Simulation summary

[r2SCAN] Ba/AlGaN2 (0001) Schottky contact: γ_int = 0.57 J/m2